At the r²SCAN+rVV10 on rev-vdW-DF2 geometries level, an ordered monolayer of the phosphonic acid C11H26NO3P (R-PO(OH)2 → RPO3H* + H*, R = 11-aminoundecyl, H* on a surface anion) on bare AlN(10-10) surface (4.32 molecules per nm², 2 per cell) (remark: this kind of calculation missed its lab check; such changes were mostly too negative; protons moved, so the layer isn't quite the equation's product; the molecules pull a cation off the surface, and may etch it) shows a coating-induced vacuum level shift without band bending of -1.61 eV.